KPtBi (P2_13); r²SCAN; density: 7.63 g/cm³; energy above competing phases: 55 meV/atom; cohesive energy: 3.31 eV/atom; states at Fermi level: 0.215 per eV per atom
ZrBr2 (zirconium(II) bromide) (P6_3/mmc), temperature: 600, bands: hse06, carriers: electrons, doping: 19; phonons at Γ and the response to a field (r2SCAN+D4); static permittivity, as AMSET was given it: 9.7; polar phonon's effective energy: 31 meV
Y3Te2Se (P-3m1); r²SCAN; volume: 27 Å³ per atom
YZnSn (P63/mmc), (10-14) surface; r²SCAN; work function: 4.2 eV
AlBO3 (aluminium orthoborate) (P-62c); HSE; calculated band gap: 7.9 eV
YMnCo4 (I-4m2), (310) surface; r²SCAN; surface energy: 2.0 J/m²
Mo16S31 (R3m), (11-20) surface plane; r2SCAN+rVV10 (remark: perhaps lowered by a distortion); surface energy: 2.1 J/m²
HfZr3N4 (Pm-3m); r²SCAN; density: 8.84 g/cm³; cohesive energy: 7.25 eV/atom; states at Fermi level: 0.32 per eV per atom